DFT results

transition-state theory on RPBE with r2SCAN+rVV10's prefactor predicts that a single Cu adatom on Ta(110) with Ge in a quarter of its top layer (remark: not checked against measurements; the clean slab's structure differs between functionals; the added element's arrangement is assumed; the prefactor is assumed, and may be tenfold off) has a kex per path, adatom ↔ surface atom (T = 25 °C) of 380000 s⁻¹, a kex per path, adatom ↔ surface atom (T = 100 °C) of 9.6e+06 s⁻¹, a kex per path, adatom ↔ surface atom (T = 250 °C) of 3.8e+08 s⁻¹ and a kex per path, adatom ↔ surface atom (T = 400 °C) of 3e+09 s⁻¹. transition-state theory on PBEsol with r2SCAN+rVV10's prefactor gives a single Ru adatom on W(110) with Sn in a quarter of its top layer (remark: not checked against measurements; the added element's arrangement is assumed; the prefactor is assumed, and may be tenfold off) a kex per path, adatom ↔ surface atom (T = 25 °C) of 9.8e-19 s⁻¹, a kex per path, adatom ↔ surface atom (T = 100 °C) of 1.1e-12 s⁻¹, a kex per path, adatom ↔ surface atom (T = 250 °C) of 9e-06 s⁻¹ and a kex per path, adatom ↔ surface atom (T = 400 °C) of 0.060 s⁻¹. transition-state theory on r2SCAN+rVV10 gives a single Ru adatom on Cu(100) with Ni in a quarter of its top layer (remark: not checked against measurements; the added element's arrangement is assumed; the prefactor is assumed, and may be tenfold off) a kex per path, adatom ↔ surface atom (T = 25 °C) of 0.011 s⁻¹, a kex per path, adatom ↔ surface atom (T = 100 °C) of 9.6 s⁻¹, a kex per path, adatom ↔ surface atom (T = 250 °C) of 21000 s⁻¹ and a kex per path, adatom ↔ surface atom (T = 400 °C) of 1.5e+06 s⁻¹. transition-state theory on RPBE gives a single Ru adatom on Co(0001) with Pb in a quarter of its top layer (remark: not checked against measurements; the adatom is metastable, as it's lower once it enters or rearranges the surface; the added element's arrangement is assumed; the prefactor is assumed, and may be tenfold off) a kex per path, adatom ↔ surface atom (T = 25 °C) of 1.6e-06 s⁻¹, a kex per path, adatom ↔ surface atom (T = 100 °C) of 0.0072 s⁻¹, a kex per path, adatom ↔ surface atom (T = 250 °C) of 100 s⁻¹ and a kex per path, adatom ↔ surface atom (T = 400 °C) of 21000 s⁻¹. transition-state theory on r2SCAN+rVV10 predicts that a single Ru adatom on Mo(110) with Sb in a quarter of its top layer (remark: not checked against measurements; the adatom is partly embedded, or the surface buckles under it; the added element's arrangement is assumed; the prefactor is assumed, and may be tenfold off) has a kex per path, adatom ↔ surface atom (T = 25 °C) of 5e+07 s⁻¹, a kex per path, adatom ↔ surface atom (T = 100 °C) of 4.2e+08 s⁻¹, a kex per path, adatom ↔ surface atom (T = 250 °C) of 4.7e+09 s⁻¹ and a kex per path, adatom ↔ surface atom (T = 400 °C) of 1.8e+10 s⁻¹.